| Compound | Space group | System | Theory | Remark | Result | measured |
|---|---|---|---|---|---|---|
| ordered Cd0.75Zn0.25S0.25Te0.75 | P3m1 | - | rSCAN | - | theoretical Eg 0.7 eV | - |
| Sn2GeSi9 | P3m1 | +2.4% uniaxial strain along [0001] | hybrid DFT (HSE06) | - | theoretical Eg 0.0 eV | - |
| CoCs2FS2 | P-3m1 | - | SOGGA11 | - | formation enthalpy -0.8 eV/atom | - |
| InO | I4/mmm | - | DFT (r2SCAN) | - | a-axis lattice constant 3.923 Å; cell parameter along the c axis 9.514 Å; ρ_calc 5.935 g/cm³; mean NN distance 2.198 Å | - |
| TaMo7 | P4/mmm | - | hybrid DFT (HSE06) | - | V/N 16 Å3/atom | - |
| wurtzite MgSe | - | -3% (10-10) biaxial strain | LMBJ | - | theoretical Eg 4.0 eV | unstrained MgSe (zinc blende, F-43m): band gap = 4.05 eV (300 K) |
| fluorite-type SrCl2 | Fm-3m | - | DFT (r2SCAN) | - | a-axis lattice constant 6.993 Å; ρ_calc 3.079 g/cm³; mean NN distance 3.028 Å; shortest bond length from Cl to its first coordination sphere 3.028 Å; distance from Cl to its farthest first-shell neighbor 3.028 Å | a = 7 Å (cubic), density = 3.052 g/cm³ (fluorite, 300 K, X-ray) |
| Ge2MoTi3 | P2/m | - | HSE12s+SOC | - | theoretical Eg 0.0 eV | - |
| AlScGa | P63/mmc | on the lattice of MgScGa | DFT (r2SCAN) | - | mean NN distance 2.810 Å; average nearest-neighbor distance at the 14-coordinate Al site 3.089 Å | - |
| Al2CuRu | Cmme | - | MS0 | - | theoretical Eg 0.0 eV | - |
| Br4InNa2Tl | P2/m | - | hybrid DFT (HSE06) | - | V/N 32 Å3/atom | - |
| TaNi6Sn | P4/mmm | - | DFT (r2SCAN) | - | ρ_calc 11.02 g/cm³; mean NN distance 2.555 Å; a-axis lattice constant 3.666 Å; cell parameter along the c axis 7.310 Å; average nearest-neighbor distance at the 12-coordinate Ni site 2.590 Å | - |
| Cs2H5KOZr | I4mm | ε_[100] = +0.5%, uniaxial | hybrid DFT (HSE06) | - | theoretical Eg 3.1 eV | - |
| ordered Cs0.75Rb0.25AsH | P1 | pressure: 3 GPa | hybrid DFT (HSE06) | - | V/N 24 Å3/atom | - |
| ordered PtNiGe0.5Si0.5 | P4mm | - | r²SCAN+rVV10 | - | electronic density of states near the Fermi level (within about 0.4 eV) 0.175 states/eV per atom | - |
| BaCu2Sn | R-3m | - | hybrid DFT (HSE06) | without LO-TO splitting | maximum zone-center phonon frequency (no LO-TO splitting) 182 cm-1 | - |